DFT results

Ba2InTaO6 (Fm-3m), Sr substituting for Ba, 1 in 8 / HSE06 / substitutional energy: 0.22 eV
Zr5Sb3Se (P63/mcm, hexagonal), N_Se center, 1 of 4 replaced / PBEsol / substitutional energy: -0.95 eV
BaAl2Ge2 (I4/mmm, tetragonal), Sn_Ge center, 1 of 10 replaced / AM05 (remark: doubtful: it includes the strain energy of another functional's geometry) / substitutional energy: 0.46 eV
Ti2NbTa2C5 (R-3m), Mg substituting for Ti, 1 in 8 / SevenNet-l3i5 (machine-learned potential) / substitutional energy: 3.28 eV
PbGaBO4 (Pnma, orthorhombic), Ge_Ga center, 1 of 4 replaced / MACE-MPA-0 (machine-learned potential) / substitutional energy: 1.02 eV
ZrNiCuZn (F-43m, cubic), Pt_Ni center, 1 of 8 replaced / r2SCAN+rVV10 / substitutional energy: -1.07 eV
SrZnSb2 (P4/nmm), K substituting for Sr, 1 in 8 / MS1 (remark: doubtful: it includes the strain energy of another functional's geometry) / substitutional energy: 1.47 eV
BaZrO3 (I4/mcm, tetragonal), Te_Zr center, 1 of 8 replaced / PBEsol / substitutional energy: 7.97 eV
D022 TiAl3 (I4/mmm), Pb substituting for Al (site 1 of 2), 1 in 27 / mBEEF (remark: doubtful: it includes the strain energy of another functional's geometry) / substitutional energy: 1.31 eV
SnSSe (P63mc), Ga substituting for Sn, 1 in 8 / MACE-MPA-0+D3(BJ) (machine-learned potential) / substitutional energy: 0.25 eV
RbSr2O6I (R-3, rhombohedral), Te_I center, 1 of 4 replaced / r²SCAN / substitutional energy: -1.18 eV
Y3Ag2Al7 (C2/m, monoclinic), Pb_Al center (6-fold site), 1 of 21 replaced / r2SCAN+rVV10 (remark: doubtful: it includes the strain energy of another functional's geometry) / substitutional energy: 1.12 eV
cubic TiC, Lu_Ti center, 1 of 16 replaced / PBEsol / substitutional energy: 2.14 eV
W2MoS5Te (P3m1, trigonal), P_S center (site 2 of 5), 1 of 20 replaced / BEEF-vdW / substitutional energy: 1.53 eV
MgPt2In (P4/mmm, tetragonal), Pb_In center, 1 of 8 replaced / PET-OMat-S (machine-learned potential) / substitutional energy: 1.28 eV
Hf4TiCN4 (I4/m), As substituting for N, 1 in 16 / MACE-MPA-0 (machine-learned potential) / substitutional energy: 4.69 eV
ScNi9Ge2 (P4/mmm, tetragonal), Sn_Ge center, 1 of 8 replaced / r2SCAN+rVV10 / substitutional energy: 0.56 eV
Hf2ZnC (P63/mmc), P substituting for C, 1 in 8 / r2SCAN+SOC (remark: doubtful: it includes the strain energy of another functional's geometry) / substitutional energy: 0.64 eV
CaPtGeSi2 (I4mm, tetragonal), Pb_Ge center, 1 of 9 replaced / PET-OMAD-S (machine-learned potential) / substitutional energy: 1.26 eV
Zr3SnN (Cmcm), C substituting for N, 1 in 6 / N12 / substitutional energy: 1.41 eV
CaAl2O4 (P21/m, monoclinic), Sn_Al center (site 1 of 2), 1 of 8 replaced / LDA (remark: doubtful: it includes the strain energy of another functional's geometry) / substitutional energy: 6.91 eV
Si (Ia-3), Zn substituting for Si, 1 in 64 / PET-OMAD-S (machine-learned potential) / substitutional energy: 0.73 eV
S (P3221, trigonal), Pb_S center, 1 of 54 replaced / HSE06 (remark: doubtful: it relaxed to a cell whose proportions differ from the given one's by over 8%) / substitutional energy: -0.26 eV
A15 V3Au (Pm-3n), As substituting for V, 1 in 24 / PBEsol / substitutional energy: 0.09 eV
Ga3NPSb (C2), Se substituting for Sb, 1 in 5 / HSE06 / substitutional energy: -1.39 eV
GeBiTe3 (P-31m, trigonal), P_Te center, 1 of 18 replaced / HSE06+D3(BJ) (remark: doubtful: it includes the strain energy of another functional's geometry) / substitutional energy: 1.16 eV
ordered In0.375Ga0.125Al0.5P (P3m1, trigonal), B_Al center (site 2 of 4), 1 of 12 replaced / mBEEF (remark: doubtful: it includes the strain energy of another functional's geometry) / substitutional energy: 2.51 eV
PdGeS2Se (C2/m, monoclinic), O_S center (2-fold site), 1 of 12 replaced / r2SCAN+rVV10 / substitutional energy: -1.30 eV
Ti4Nb4Si5Ge3 (Pm), Sb substituting for Si (site 3 of 5), 1 in 10 / HSE06 (remark: doubtful: it includes the strain energy of another functional's geometry) / substitutional energy: 1.21 eV
Ga6AlP4As3 (Imm2, orthorhombic), Sn_P center (site 2 of 4), 1 of 8 replaced / SCAN+rVV10 (remark: doubtful: it includes the strain energy of another functional's geometry) / substitutional energy: 1.92 eV
ordered Sc0.25Ga0.5Al0.25N (Amm2, orthorhombic), Se_N center (next to 1 Al, 2 Ga and 1 Sc), 1 of 16 replaced / mBEEF (remark: doubtful: it includes the strain energy of another functional's geometry) / substitutional energy: 3.31 eV
Ba2YO3F (P4/nmm), Ca substituting for Ba (5-fold site), 1 in 8 / PBEsol / substitutional energy: 0.29 eV